When tetragonal titanium nitride bromide (P4/nmm, no. 129) is calculated with DD-RSH-CAM with spin-orbit coupling, the calculated band gap is 2.11 eV.